HfO2 (Pca21), C on O's site next to Si on Hf's site, charge -1, spin 1/2, on the O site with 4 Hf at a mean 2.18 Å, about C1 symmetry, nucleus: Hf with 6 O at 2.04 to 2.25 Å and 1 C at 2.32 Å, 2.32 Å from the atom with the most spin
functional: DD-PBE0 on HSE06 geometries
remark: this charge is never the stable one; the electron may be partly the host's own; the isotropic part lacks core polarization
isotropic ¹⁷⁷Hf hyperfine coupling a: 37.9 MHz
axial ¹⁷⁷Hf hyperfine coupling b (A∥ = a + 2b): 5.66 MHz